{"compound": "amorphous In-Ga-Zn oxide (In:Ga:Zn = 1:1:2)", "system": "O vacancy with one H 2.2 Å away (charge 0; as H on metal; the missing O was bonded to 2 Ga and 1 Zn; the metals nearest to the vacant site are Ga at 1.9 Å, Zn at 2.5 Å, Ga at 2.7 Å, Zn at 3.1 Å and Zn at 3.2 Å)", "method": "HSE06 hybrid DFT", "remark": "not checked against measurements; a learned potential made the glass", "ΔE vs. the mean of the q+1 and q−1 charge states (state q never stable if ΔE > 0) [eV]": 1.17}
{"compound": "amorphous multicomponent oxide with In, Ga and Zn cations in a mole ratio of 4:2:3", "system": "interstitial H (charge 0; as H on metal; nearest metals Zn at 1.8 Å, In at 2.0 Å, Zn at 3.1 Å, In at 3.1 Å and Zn at 3.1 Å)", "method": "HSE06 hybrid DFT", "remark": "not checked against measurements; a learned potential made the glass; the structure isn't a minimum in HSE06", "energy relative to the mean of the two neighbouring charge states, positive if this form is never stable, counting only the hydride at -1 [eV]": 2.31}